Simulation summary

[GGA-PBEsol] Ta3B4(010) surface [Immm, No. 71], t_film = 6.5 Å: surface energy γ = 4.05 J/m²
[GGA-PBE] ferruccite (NaBF4) [Cmcm, No. 63], (001) surface, t_film = 10.4 Å: surface energy γ = 0.13 J/m²
[GGA-PBEsol] ScAlN2(010) surface [Pna21, No. 33], t_film = 6.8 Å: surface energy γ = 1.85 J/m²
[GGA-PBE] rock salt ZrN(001) surface, t_film = 6.9 Å: surface energy γ = 1.37 J/m²
[GGA-PBEsol] Cu(001) surface, t_film = 7.1 Å: surface energy γ = 1.80 J/m²; vs expt.: Cu (fcc, Fm-3m): mean surface energy = 1.75 J/m²
[rVV10] ε-Ti2N(001) surface [P42/mnm, No. 136], t_film = 6.0 Å: surface energy γ = 2.81 J/m²
[EAM (force field)] PdAl2(111) surface [Fm-3m, No. 225], t_film = 17.2 Å: surface energy γ = 0.90 J/m²
[optB88-vdW] Ru2PtNi(110) surface [Pmmm, No. 47], t_film = 4.3 Å: surface energy γ = 2.18 J/m²
[GGA-PBE] CsCl-type TiZn(110) surface, t_film = 10.9 Å (remark: doubtful: it includes the strain energy of another functional's geometry): surface energy γ = 2.16 J/m²
[GGA-PBE] hexagonal close-packed Al(10-10) surface, t_film = 19.7 Å: surface energy γ = 0.80 J/m²; vs expt.: Al (Fm-3m): mean surface energy = 1.08 J/m² (at the melting point)
[r2SCAN meta-GGA] W(110) surface, t_film = 8.9 Å (remark: doubtful: it includes the strain energy of another functional's geometry): surface energy γ = 3.55 J/m²; vs expt.: W (Im-3m): mean surface energy = 2.8 J/m² (crystal-vapor)
[PET-MAD-S 1.6 (machine-learned potential)] half-Heusler YPtSb(110) surface, t_film = 11.5 Å: surface energy γ = 1.20 J/m²
[RPBE] Ga2Al2P3As(010) surface [Cm, No. 8], t_film = 3.9 Å (remark: doubtful: it includes the strain energy of another functional's geometry): surface energy γ = 0.47 J/m²
[GGA-PBEsol] Al3PAsSb(010) surface [Imm2, No. 44], t_film = 8.2 Å (remark: doubtful: it includes the strain energy of another functional's geometry): surface energy γ = 0.74 J/m²
[GGA-PBE] TiIrSi2(010) surface [Pmc21, No. 26], t_film = 9.3 Å: surface energy γ = 1.63 J/m²
[GGA-PBE] CaCd2As2 [P-3m1], (11-20) surface, 4.5 Å film: surface energy γ = 0.54 J/m²
[revPBE] Y2AlSnSi2(010) surface [C2/m, No. 12], t_film = 4.2 Å: surface energy γ = 0.88 J/m²
[GGA-PBEsol] Al4PAs2Sb(11-20) surface [R3m, No. 160], t_film = 6.1 Å: surface energy γ = 0.77 J/m²
[GGA-PBEsol] Al2PSb(11-20) surface [P3m1, No. 156], t_film = 6.1 Å: surface energy γ = 0.63 J/m²
[DFT-LDA] L10 MgIn(110) surface, t_film = 9.3 Å: surface energy γ = 0.67 J/m²
[SevenNet-0+D3(BJ) (machine-learned potential)] MgSiN2(11-20) surface [P3m1, No. 156], t_film = 4.7 Å: surface energy γ = 1.60 J/m²
[GGA-PBE] chalcopyrite CuAlS2(110) surface [I-42d, No. 122], t_film = 7.4 Å (remark: doubtful: it includes the strain energy of another functional's geometry): surface energy γ = 0.49 J/m²
[SevenNet-0 (machine-learned potential)] Nb2AlC MAX phase(10-10) surface [P63/mmc, No. 194], t_film = 5.4 Å: surface energy γ = 2.45 J/m²
[AM05] wurtzite AlSb(10-10) surface [P63mc, No. 186], t_film = 15.0 Å (remark: doubtful: it includes the strain energy of another functional's geometry): surface energy γ = 0.53 J/m²